crystal	symmetry	system	theory	result
Sr2WO4F2	P-1	gap: HSE06, wavelength: 589, thickness: 500	an independent-particle absorption spectrum (r²SCAN, shifted to HSE06's gap)	calculated absorption onset offset E_onset − Eg 0.05 eV; variation of the optical absorption onset with polarisation 0.08 eV; abs. coeff. (589 nm) 0.00 per μm; maximum theoretical power conversion efficiency (PCE) of a solar absorber layer 500 nm thick 0.0 %; refractive index at 589 nm 1.77; birefringence at 589 nm 0.027
orthorhombic InSn2I4Cl	Fmm2, orthorhombic	gap: HSE06, wavelength: 589, thickness: 500	an independent-particle absorption spectrum (r²SCAN+rVV10, shifted to HSE06's gap)	calculated absorption onset offset E_onset − Eg 0.42 eV; variation of the optical absorption onset with polarisation 0.23 eV; abs. coeff. (589 nm) 0.00 per μm; maximum theoretical power conversion efficiency (PCE) of a solar absorber layer 500 nm thick 12.8 %; refractive index at 589 nm 3.03; birefringence at 589 nm 0.316
chalcopyrite BeSiAs2	I-42d	gap: HSE06, wavelength: 589, thickness: 500	an independent-particle absorption spectrum (r²SCAN+rVV10, shifted to HSE06's gap)	calculated absorption onset offset E_onset − Eg 1.26 eV; variation of the optical absorption onset with polarisation 0.04 eV; abs. coeff. (589 nm) 0.00 per μm; maximum theoretical power conversion efficiency (PCE) of a solar absorber layer 500 nm thick 3.2 %; refractive index at 589 nm 3.34; birefringence at 589 nm 0.002
rhombohedral Tl2AgGaF6	R-3, rhombohedral	gap: HSE06, wavelength: 589, thickness: 500	an independent-particle absorption spectrum (r²SCAN+rVV10, shifted to HSE06's gap)	calculated absorption onset offset E_onset − Eg 0.57 eV; variation of the optical absorption onset with polarisation 0.02 eV; abs. coeff. (589 nm) 0.00 per μm; maximum theoretical power conversion efficiency (PCE) of a solar absorber layer 500 nm thick 0.0 %; refractive index at 589 nm 1.80; birefringence at 589 nm 0.023
CsTlHfO3	Cmcm	gap: HSE06, wavelength: 589, thickness: 500	an independent-particle absorption spectrum (r²SCAN, shifted to HSE06's gap)	calculated absorption onset offset E_onset − Eg 0.52 eV; variation of the optical absorption onset with polarisation 0.20 eV; abs. coeff. (589 nm) 0.00 per μm; maximum theoretical power conversion efficiency (PCE) of a solar absorber layer 500 nm thick 0.0 %; refractive index at 589 nm 1.99; birefringence at 589 nm 0.022
rhombohedral ordered In0.2Al0.8P	R3m, rhombohedral	gap: HSE06, wavelength: 589, thickness: 500	an independent-particle absorption spectrum (r²SCAN, shifted to HSE06's gap)	calculated absorption onset offset E_onset − Eg 1.32 eV; variation of the optical absorption onset with polarisation 0.43 eV; abs. coeff. (589 nm) 0.00 per μm; maximum theoretical power conversion efficiency (PCE) of a solar absorber layer 500 nm thick 2.0 %
orthorhombic Cs2P3	Fmmm, orthorhombic	gap: HSE06, wavelength: 589, thickness: 500	an independent-particle absorption spectrum (r²SCAN, shifted to HSE06's gap)	calculated absorption onset offset E_onset − Eg 0.43 eV; refractive index at 589 nm 3.36; birefringence at 589 nm 2.388
rhombohedral NaGeCl3	R-3, rhombohedral	gap: G0W0, wavelength: 589, thickness: 500	an independent-particle absorption spectrum (r²SCAN+rVV10, shifted to G0W0's gap)	calculated absorption onset offset E_onset − Eg 0.03 eV; refractive index at 589 nm 1.79; birefringence at 589 nm 0.039